First-principles data

DFT-r2SCAN gives a neutral Cu vacancy (next to 1 Au, 6 Cu and 4 Ga) in Au₃Cu₇Ga₄ (space group P-1) (28-atom supercell) a density of states within about 0.4 eV of the Fermi energy of 0.288 states/eV per atom.
DFT-r2SCAN gives a neutral La vacancy in La₂CuGa₄Al₃ (space group P-4m2) (30-atom supercell) (remark: doubtful: the average over energy may be far from the value at the Fermi level itself, and can even change the other way) a density of states within about 0.4 eV of the Fermi energy of 0.299 states/eV per atom.
OFR2 predicts that La₂Ir₃Hg (space group R-3m) has a density of states within about 0.4 eV of the Fermi energy of 0.724 states/eV per atom.
DFT-r2SCAN gives a neutral Hf vacancy (site 5 of 6) in Hf₆NbC₄N₃ (space group Cm) (42-atom supercell) (remark: doubtful: the cells may differ in a second way, such as a distortion that only some of them made, so their differences needn't come from the stated change) a density of states within about 0.4 eV of the Fermi energy of 0.188 states/eV per atom.